{"formula": "monoclinic C12H12I2N2Zn", "sg": "C2/c", "xc": "r²SCAN+rVV10", "N 2p PDOS per atom integrated over occupied states": 3.7, "occupied N 2p band center relative to the valence band maximum [eV]": -4.86, "H 1s PDOS per atom integrated over occupied states": 0.7, "occupied H 1s band center relative to the valence band maximum [eV]": -5.47, "Zn 3d PDOS per atom integrated over occupied states": 10, "occupied Zn 3d band center relative to the valence band maximum [eV]": -5.51}
{"formula": "monoclinic BaAcAlS4", "sg": "P2_1/m", "xc": "r²SCAN+rVV10", "Ba 5p PDOS per atom integrated over occupied states": 6.0, "occupied Ba 5p band center relative to the valence band maximum [eV]": -12.32, "Al 3p PDOS per atom integrated over occupied states": 1.7, "Ac 6d PDOS per atom integrated over occupied states": 1.7, "Ac 5f PDOS per atom integrated over occupied states": 0.5, "occupied Ac 5f band center relative to the valence band maximum [eV]": -2.83}
{"formula": "hexagonal Ba4SrInAl5", "sg": "P-6m2", "xc": "r2SCAN", "Ba 5p PDOS per atom integrated over occupied states": 6.0, "centre of gravity of the occupied Ba 5p states with respect to the Fermi energy [eV]": -14.11, "In 5s PDOS per atom integrated over occupied states": 1.6, "centre of gravity of the occupied In 5s states with respect to the Fermi energy [eV]": -4.75, "In 5p PDOS per atom integrated over occupied states": 3.5, "centre of gravity of the occupied In 5p states with respect to the Fermi energy [eV]": -0.54}
{"formula": "orthorhombic TlAcCl4", "sg": "Pnma", "xc": "r²SCAN+rVV10", "Cl 3p PDOS per atom integrated over occupied states": 5.4, "occupied Cl 3p band center relative to the valence band maximum [eV]": -2.19}
{"formula": "monoclinic NaLiAg2Cl6", "sg": "C2/c", "xc": "r²SCAN+rVV10", "Ag 4d PDOS per atom integrated over occupied states": 9.5, "centre of gravity of the occupied Ag 4d states with respect to the Fermi energy [eV]": -3.26, "Cl 3p PDOS per atom integrated over occupied states": 5.5, "centre of gravity of the occupied Cl 3p states with respect to the Fermi energy [eV]": -2.07}
{"formula": "monoclinic SrCa6Rh", "sg": "C2/c", "xc": "r2SCAN", "Rh 4d PDOS per atom integrated over occupied states": 9.2, "centre of gravity of the occupied Rh 4d states with respect to the Fermi energy [eV]": -2.13}
{"formula": "orthorhombic CuAu5In2", "sg": "Pbam", "xc": "r2SCAN", "Cu 3d PDOS per atom integrated over occupied states": 9.8, "centre of gravity of the occupied Cu 3d states with respect to the Fermi energy [eV]": -2.55, "Au 5d PDOS per atom integrated over occupied states": 9.7, "centre of gravity of the occupied Au 5d states with respect to the Fermi energy [eV]": -4.90, "In 5s PDOS per atom integrated over occupied states": 1.3, "centre of gravity of the occupied In 5s states with respect to the Fermi energy [eV]": -6.34}
{"formula": "tetragonal Sr10CuFe4O20", "sg": "I4/m", "xc": "r²SCAN+U", "Cu 3d PDOS per atom integrated over occupied states": 9.0, "centre of gravity of the occupied Cu 3d states with respect to the Fermi energy [eV]": -4.11, "Fe 3d PDOS per atom integrated over occupied states": 5.6, "centre of gravity of the occupied Fe 3d states with respect to the Fermi energy [eV]": -5.89, "O 2p PDOS per atom integrated over occupied states": 5.2, "centre of gravity of the occupied O 2p states with respect to the Fermi energy [eV]": -2.29}
{"formula": "monoclinic ZrTi2Ni4As4", "sg": "Pm", "xc": "r2SCAN", "Zr 4d PDOS per atom integrated over occupied states": 3.2, "centre of gravity of the occupied Zr 4d states with respect to the Fermi energy [eV]": -3.18, "Ti 3d PDOS per atom integrated over occupied states": 3.0, "centre of gravity of the occupied Ti 3d states with respect to the Fermi energy [eV]": -2.35, "Ni 3d PDOS per atom integrated over occupied states": 8.9, "centre of gravity of the occupied Ni 3d states with respect to the Fermi energy [eV]": -2.37}
{"formula": "Li4Fe3Sn2V3O16", "sg": "P1", "xc": "r²SCAN+U", "Fe 3d PDOS per atom integrated over occupied states": 5.6, "occupied Fe 3d band center relative to the valence band maximum [eV]": -6.92, "Sn 5s PDOS per atom integrated over occupied states": 0.6, "occupied Sn 5s band center relative to the valence band maximum [eV]": -7.75, "Sn 5p PDOS per atom integrated over occupied states": 0.9, "occupied Sn 5p band center relative to the valence band maximum [eV]": -5.37}
{"formula": "Ca2CrH6", "sg": "Fm-3m", "xc": "r2SCAN", "Cr 3d PDOS per atom integrated over occupied states": 5.4, "centre of gravity of the occupied Cr 3d states with respect to the Fermi energy [eV]": -2.62, "H 1s PDOS per atom integrated over occupied states": 1.4, "centre of gravity of the occupied H 1s states with respect to the Fermi energy [eV]": -4.82}
{"formula": "rhombohedral Ba2ZrTaS6", "sg": "R-3m", "xc": "r2SCAN", "Ba 5p PDOS per atom integrated over occupied states": 6.0, "occupied Ba 5p band center relative to the valence band maximum [eV]": -13.78, "Zr 4d PDOS per atom integrated over occupied states": 2.8, "Ta 5d PDOS per atom integrated over occupied states": 3.7, "S 3p PDOS per atom integrated over occupied states": 4.9, "occupied S 3p band center relative to the valence band maximum [eV]": -3.31}
{"formula": "orthorhombic RbZnScTe3", "sg": "Cmcm", "xc": "r²SCAN+rVV10", "Rb 4p PDOS per atom integrated over occupied states": 6.0, "occupied Rb 4p band center relative to the valence band maximum [eV]": -11.48, "Zn 3d PDOS per atom integrated over occupied states": 10, "occupied Zn 3d band center relative to the valence band maximum [eV]": -7.18, "Sc 3d PDOS per atom integrated over occupied states": 1.7, "occupied Sc 3d band center relative to the valence band maximum [eV]": -2.30}
{"formula": "C22H18O8Zn", "sg": "C2", "xc": "r²SCAN+rVV10", "O 2p PDOS per atom integrated over occupied states": 4.8, "occupied O 2p band center relative to the valence band maximum [eV]": -4.90}
{"formula": "orthorhombic Mg2HfPd3", "sg": "Cmmm", "xc": "r2SCAN", "Hf 5d PDOS per atom integrated over occupied states": 3.0, "centre of gravity of the occupied Hf 5d states with respect to the Fermi energy [eV]": -3.07, "Pd 4d PDOS per atom integrated over occupied states": 9.4, "centre of gravity of the occupied Pd 4d states with respect to the Fermi energy [eV]": -3.64}
{"formula": "hexagonal HfPdAl", "sg": "P-62m", "xc": "r2SCAN", "Hf 5d PDOS per atom integrated over occupied states": 2.9, "centre of gravity of the occupied Hf 5d states with respect to the Fermi energy [eV]": -2.67, "Pd 4d PDOS per atom integrated over occupied states": 9.2, "centre of gravity of the occupied Pd 4d states with respect to the Fermi energy [eV]": -4.39, "Al 3p PDOS per atom integrated over occupied states": 2.4, "centre of gravity of the occupied Al 3p states with respect to the Fermi energy [eV]": -3.12}